fcc Pt (111) covered by monoclinic Y2SiO5 (11-1), which rearranged; r2SCAN+rVV10 (remark: this method missed its lab check); electronic permittivity of the film along the normal 3.34
P3121 GeO2(10-10) on P-6m2 WN(0001); r2SCAN+rVV10 (remark: this method missed its lab check); electronic permittivity of the film along the normal 2.99
rutile RuO2 (100) covered by tetragonal MgF2 (100); r2SCAN+rVV10 (remark: this method missed its lab check); electronic permittivity of the film along the normal 1.96
cubic RuAl (110) covered by ferroelectric orthorhombic HfO2 (110); r2SCAN+rVV10 (remark: this method missed its lab check); electronic permittivity of the film along the normal 4.78
1L-WS2 covered by tetragonal ZrO2 (101); r2SCAN+rVV10 (remark: this method missed its lab check); electronic permittivity of the film along the normal 5.11
α-Ta (100) covered by ferroelectric orthorhombic ZrO2 (100); r2SCAN+rVV10 (remark: this method missed its lab check); electronic permittivity of the film along the normal 4.91
hexagonal WN (10-10) covered by cubic BaZrO3 (100); r2SCAN+rVV10 (remark: this method missed its lab check); electronic permittivity of the film along the normal 4.51
orthorhombic NiSi (001) covered by tetragonal HfO2 (001) (distorted by relaxation); r2SCAN+rVV10 (remark: this method missed its lab check); electronic permittivity of the film along the normal 4.61
P-3m1 Mg(OH)2(0001) on Fm-3m TaC(100); r2SCAN+rVV10 (remark: this method missed its lab check); electronic permittivity of the film along the normal 2.55
Pnma CaZrO3(010) on Fm-3m CoSi2(110); r2SCAN+rVV10 (remark: carriers leaked into the film; this method missed its lab check); electronic permittivity of the film along the normal 4.23
fcc Pt (100) covered by perovskite LaLuO3 (100); r2SCAN+rVV10 (remark: this method missed its lab check); electronic permittivity of the film along the normal 4.44
fcc Pt (100) covered by tetragonal LaOBr (001); r2SCAN+rVV10 (remark: this method missed its lab check); electronic permittivity of the film along the normal 4.26
fcc Pd (111) covered by ferroelectric orthorhombic ZrO2 (110); r2SCAN+rVV10 (remark: this method missed its lab check); electronic permittivity of the film along the normal 5.12
Fm-3m CaF2(111) on P63/mmc Co(0001); r2SCAN+rVV10 (remark: this method missed its lab check); electronic permittivity of the film along the normal 2.21
graphene covered by tetragonal MgF2 (110); r2SCAN+rVV10 (remark: this method missed its lab check); electronic permittivity of the film along the normal 1.96
cubic RuAl (100) covered by orthorhombic YF3 (010); r2SCAN+rVV10 (remark: this method missed its lab check); electronic permittivity of the film along the normal 2.59
bcc Nb (100) covered by monoclinic ZrO2 (11-1); r2SCAN+rVV10 (remark: this method missed its lab check); electronic permittivity of the film along the normal 4.83
F-43m BN(110) on P-6m2 WN(0001); r2SCAN+rVV10 (remark: this method missed its lab check); electronic permittivity of the film along the normal 4.47
β-Mo2N (100) covered by cubic BaF2 (111); r2SCAN+rVV10 (remark: this method missed its lab check); electronic permittivity of the film along the normal 2.30
P63mc BeO(10-10) on Fm-3m Ir(100); r2SCAN+rVV10 (remark: this method missed its lab check); electronic permittivity of the film along the normal 2.95
hexagonal MoN (11-20) covered by hexagonal AlN (11-20); r2SCAN+rVV10 (remark: this method missed its lab check); electronic permittivity of the film along the normal 4.19
tetragonal WSi2 (101) covered by tetragonal LaOBr (001); r2SCAN+rVV10 (remark: this method missed its lab check); electronic permittivity of the film along the normal 4.27
Fm-3m SrF2(110) on Fm-3m Au(110); r2SCAN+rVV10 (remark: this method missed its lab check); electronic permittivity of the film along the normal 2.18
P4/nmm LaOCl(001) on Fm-3m Ir(100); r2SCAN+rVV10 (remark: this method missed its lab check); electronic permittivity of the film along the normal 3.95